First-principles data

intermetallic LaAu8Bi3 (R3m) | DFT (r2SCAN) | states at the Fermi level per eV per atom of its element (La 5d) 0.47 | states at the Fermi level per eV per atom of its element (La 4f) 0.045 | states at the Fermi level per eV per atom of its element (Au 5d) 0.051 | states at the Fermi level per eV per atom of its element (Bi 6s) 0.014 | states at the Fermi level per eV per atom of its element (Bi 6p) 0.38
intermetallic Y3Mg3Cu2Ga (P-62m) | DFT (r2SCAN) | states at the Fermi level per eV per atom of its element (Y 4d) 1.08 | states at the Fermi level per eV per atom of its element (Cu 3d) 0.076 | states at the Fermi level per eV per atom of its element (Ga 4s) 0.013 | states at the Fermi level per eV per atom of its element (Ga 4p) 0.77
strontium lanthanum arsenide (SrLa2As2) (P4/mbm) | r2SCAN+rVV10 | states at the Fermi level per eV per atom of its element (Sr 4d) 0.36 | states at the Fermi level per eV per atom of its element (La 5d) 0.52 | states at the Fermi level per eV per atom of its element (La 4f) 0.046 | states at the Fermi level per eV per atom of its element (As 4s) 0.004 | states at the Fermi level per eV per atom of its element (As 4p) 0.055
yttrium zirconium nitride (YZr4N6) (Cmcm) | DFT (r2SCAN) | states at the Fermi level per eV per atom of its element (Y 4d) 0.077 | states at the Fermi level per eV per atom of its element (Zr 4d) 0.22 | states at the Fermi level per eV per atom of its element (N 2p) 0.034
intermetallic La2PtAl6 (P-3m1) | DFT (r2SCAN) | states at the Fermi level per eV per atom of its element (La 5d) 0.75 | states at the Fermi level per eV per atom of its element (La 4f) 0.12 | states at the Fermi level per eV per atom of its element (Pt 5d) 0.31 | states at the Fermi level per eV per atom of its element (Al 3p) 0.36
intermetallic Pd5Sn3 (Cmmm) | DFT (r2SCAN) | states at the Fermi level per eV per atom of its element (Pd 4d) 0.25 | states at the Fermi level per eV per atom of its element (Sn 5s) 0.11 | states at the Fermi level per eV per atom of its element (Sn 5p) 0.35
La5Ga (C2/m) | DFT (r2SCAN) | states at the Fermi level per eV per atom of its element (La 5d) 0.95 | states at the Fermi level per eV per atom of its element (La 4f) 0.12 | states at the Fermi level per eV per atom of its element (Ga 4s) 0.028 | states at the Fermi level per eV per atom of its element (Ga 4p) 0.41
cesium rubidium gold oxide (Cs2Rb4Au2O) (I4/mmm) | DFT (r2SCAN) | states at the Fermi level per eV per atom of its element (Au 5d) 0.008 | states at the Fermi level per eV per atom of its element (O 2p) 0.19
nickel zinc germanide (Ni2Zn3Ge) (Fd-3m) | DFT (r2SCAN) | states at the Fermi level per eV per atom of its element (Ni 3d) 0.40 | states at the Fermi level per eV per atom of its element (Zn 3d) 0.008 | states at the Fermi level per eV per atom of its element (Ge 4s) 0.034 | states at the Fermi level per eV per atom of its element (Ge 4p) 0.45
intermetallic Y2MgIn9 (P4/mmm) | DFT (r2SCAN) | states at the Fermi level per eV per atom of its element (Y 4d) 0.53 | states at the Fermi level per eV per atom of its element (In 5s) 0.13 | states at the Fermi level per eV per atom of its element (In 5p) 0.29
cobalt rhodium zinc germanide (CoRh4Zn2Ge) (P4/mmm) | DFT (r2SCAN) | states at the Fermi level per eV per atom of its element (Co 3d) 0.39 | states at the Fermi level per eV per atom of its element (Rh 4d) 0.31 | states at the Fermi level per eV per atom of its element (Zn 3d) 0.008 | states at the Fermi level per eV per atom of its element (Ge 4s) 0.022 | states at the Fermi level per eV per atom of its element (Ge 4p) 0.092
ruthenium iridium copper silicide (RuIrCuSi) (F-43m) | DFT (r2SCAN) | states at the Fermi level per eV per atom of its element (Ru 4d) 1.97 | states at the Fermi level per eV per atom of its element (Ir 5d) 1.15 | states at the Fermi level per eV per atom of its element (Cu 3d) 0.77 | states at the Fermi level per eV per atom of its element (Si 3p) 0.12
intermetallic BaAg3In3 (Pmmn) | DFT (r2SCAN) | states at the Fermi level per eV per atom of its element (Ba 5d) 0.46 | states at the Fermi level per eV per atom of its element (Ag 4d) 0.047 | states at the Fermi level per eV per atom of its element (In 5s) 0.063 | states at the Fermi level per eV per atom of its element (In 5p) 0.46
intermetallic LaNi3Rh2 (Cmmm) | DFT (r2SCAN) | states at the Fermi level per eV per atom of its element (La 5d) 0.21 | states at the Fermi level per eV per atom of its element (La 4f) 0.063 | states at the Fermi level per eV per atom of its element (Ni 3d) 1.03 | states at the Fermi level per eV per atom of its element (Rh 4d) 1.07
lanthanum aluminum silicide (La3Al2Si4) (C2/m) | DFT (r2SCAN) | states at the Fermi level per eV per atom of its element (La 5d) 0.58 | states at the Fermi level per eV per atom of its element (La 4f) 0.19 | states at the Fermi level per eV per atom of its element (Al 3p) 0.31 | states at the Fermi level per eV per atom of its element (Si 3p) 0.26
intermetallic Ru2Ir3 (P21/m) | DFT (r2SCAN) | states at the Fermi level per eV per atom of its element (Ru 4d) 0.99 | states at the Fermi level per eV per atom of its element (Ir 5d) 0.88
AmCu2Ba2TlO7 (Pmm2) | r2SCAN+U | states at the Fermi level per eV per atom of its element (O 2p) 0.030
rubidium manganese titanium oxide (RbMn2Ti2O7) (Imm2) | r2SCAN+U | states at the Fermi level per eV per atom of its element (Mn 3d) 0.26 | states at the Fermi level per eV per atom of its element (Ti 3d) 0.038 | states at the Fermi level per eV per atom of its element (O 2p) 0.059
triiron silicide (Pm-3m) | DFT (r2SCAN) | states at the Fermi level per eV per atom of its element (Fe 3d) 0.47 | states at the Fermi level per eV per atom of its element (Si 3p) 0.31
Ru2TaGe (I4/mmm) | DFT (r2SCAN) | states at the Fermi level per eV per atom of its element (Ru 4d) 0.41 | states at the Fermi level per eV per atom of its element (Ta 5d) 0.28 | states at the Fermi level per eV per atom of its element (Ge 4s) 0.024 | states at the Fermi level per eV per atom of its element (Ge 4p) 0.13
intermetallic VPt4 (I4/m) | DFT (r2SCAN) | states at the Fermi level per eV per atom of its element (V 3d) 1.43 | states at the Fermi level per eV per atom of its element (Pt 5d) 0.88
intermetallic NiIrCu (Cmcm) | DFT (r2SCAN) | states at the Fermi level per eV per atom of its element (Ni 3d) 1.06 | states at the Fermi level per eV per atom of its element (Ir 5d) 1.14 | states at the Fermi level per eV per atom of its element (Cu 3d) 0.22
tungsten iron boride (WFeB) (Pnma) | DFT (r2SCAN) | states at the Fermi level per eV per atom of its element (W 5d) 0.59 | states at the Fermi level per eV per atom of its element (Fe 3d) 0.91 | states at the Fermi level per eV per atom of its element (B 2p) 0.14
Ce4N2Te2S (C2/m) | DFT (r2SCAN) | states at the Fermi level per eV per atom of its element (Ce 5d) 0.16 | states at the Fermi level per eV per atom of its element (Ce 4f) 1.53 | states at the Fermi level per eV per atom of its element (N 2p) 0.015 | states at the Fermi level per eV per atom of its element (Te 5s) 0.001 | states at the Fermi level per eV per atom of its element (Te 5p) 0.023 | states at the Fermi level per eV per atom of its element (S 3p) 0.010
intermetallic CaPdZn (C2/m) | DFT (r2SCAN) | states at the Fermi level per eV per atom of its element (Ca 3d) 0.35 | states at the Fermi level per eV per atom of its element (Pd 4d) 0.14 | states at the Fermi level per eV per atom of its element (Zn 3d) 0.006
BiLa4SbN (Cmcm) | r2SCAN+rVV10 | states at the Fermi level per eV per atom of its element (N 2p) 0.087
Sc6P2Se3S (C2/m) | DFT (r2SCAN) | states at the Fermi level per eV per atom of its element (Sc 3d) 0.68 | states at the Fermi level per eV per atom of its element (P 3p) 0.050 | states at the Fermi level per eV per atom of its element (Se 4p) 0.064 | states at the Fermi level per eV per atom of its element (S 3p) 0.034
intermetallic TiPtZn (P63/mmc) | DFT (r2SCAN) | states at the Fermi level per eV per atom of its element (Ti 3d) 0.82 | states at the Fermi level per eV per atom of its element (Pt 5d) 0.20 | states at the Fermi level per eV per atom of its element (Zn 3d) 0.010
Zr2Fe3Co (R-3m) | DFT (r2SCAN) | states at the Fermi level per eV per atom of its element (Zr 4d) 0.71 | states at the Fermi level per eV per atom of its element (Fe 3d) 0.52 | states at the Fermi level per eV per atom of its element (Co 3d) 0.54
barium gold phosphide (Ba5AuP) (P21/m) | r2SCAN+rVV10 | states at the Fermi level per eV per atom of its element (Ba 5d) 0.42 | states at the Fermi level per eV per atom of its element (Au 5d) 0.015 | states at the Fermi level per eV per atom of its element (P 3p) 0.10
barium copper antimonide (BaCu2Sb3) (I4/mmm) | r2SCAN+rVV10 | states at the Fermi level per eV per atom of its element (Ba 5d) 0.12 | states at the Fermi level per eV per atom of its element (Cu 3d) 0.074 | states at the Fermi level per eV per atom of its element (Sb 5s) 0.029 | states at the Fermi level per eV per atom of its element (Sb 5p) 0.32
MgNbRuIr (F-43m) | DFT (r2SCAN) | states at the Fermi level per eV per atom of its element (Nb 4d) 0.044 | states at the Fermi level per eV per atom of its element (Ru 4d) 0.018 | states at the Fermi level per eV per atom of its element (Ir 5d) 0.014